An H atom (neighbours Ga at 1.74 Å (which has 5 O), In at 1.90 Å (4 O); nearest O at 2.63 and 2.66 Å) at an O vacancy holding one H (charge -1; as H on metal; the missing O was bonded to 2 In and 1 Ga; nearest metals Ga at 1.8 Å, In at 2.0 Å, In at 2.4 Å, In at 3.4 Å and In at 3.5 Å) in amorphous In-Ga mixed oxide with a molar In-to-Ga ratio of 2:1 was studied in HSE06 on r²SCAN geometries (remark: such values missed their lab check, which had only other elements; a learned potential made the glass; it may ionize in a larger cell; metals trap two of the electrons, and in HSE06 such forms are almost never as stable as charge +1; includes a lasting rearrangement of the glass), where its electric quadrupole coupling constant C_Q of the ²H nucleus equals 0.059 MHz and its asymmetry parameter η of the electric field gradient tensor equals 0.19.

Within r2SCAN, an H atom (neighbours Ga at 1.64 Å (which has 4 O), Ga at 1.92 Å (4 O); nearest O at 2.30 and 2.46 Å) at an O vacancy holding one H (charge -1; as H on metal; the missing O was bonded to 1 In and 2 Ga; nearest metals In at 1.8 Å, Ga at 1.8 Å, Ga at 2.4 Å, Ga at 3.2 Å and Ga at 3.3 Å) in amorphous In-Ga-Zn-O (In:Ga:Zn = 1:4:1) (remark: such values missed their lab check, which had only other elements; a learned potential made the glass; metals trap two of the electrons, and in HSE06 such forms are almost never as stable as charge +1) is found to have an electric quadrupole coupling constant C_Q of the ²H nucleus of 0.056 MHz and an asymmetry parameter η of the electric field gradient tensor of 0.44.

An H atom (neighbours Ga at 1.61 Å (which has 4 O), Ga at 1.84 Å (4 O); nearest O at 2.28 and 2.45 Å) at an O vacancy holding two H (charge 0; as two H on metals; the missing O was bonded to 3 Ga; nearest metals Ga at 1.9 Å, Ga at 2.3 Å, Ga at 2.7 Å, Ga at 3.0 Å and Ga at 3.3 Å) in amorphous In-Ga oxide (In:Ga = 1:2) was studied in r2SCAN (remark: such values missed their lab check, which had only other elements; a learned potential made the glass; includes a lasting rearrangement of the glass), where its electric quadrupole coupling constant C_Q of the ²H nucleus equals 0.079 MHz and its asymmetry parameter η of the electric field gradient tensor equals 0.28.

An H atom (of a hydroxyl; nearest O at 0.970 and 2.41 Å; its O has Zn at 2.03 Å (which has 4 O), Zn at 2.07 Å (5 O), In at 2.35 Å (6 O)) at interstitial H (charge +1; as a hydroxyl; nearest metals In at 2.5 Å, Zn at 2.5 Å, Zn at 2.5 Å, Ga at 2.8 Å and Zn at 3.1 Å) in InGaZnO4 in the amorphous state was studied in r2SCAN (remark: such values missed their lab check, which had only other elements; a learned potential made the glass), where its electric quadrupole coupling constant C_Q of the ²H nucleus equals 0.289 MHz and its asymmetry parameter η of the electric field gradient tensor equals 0.02.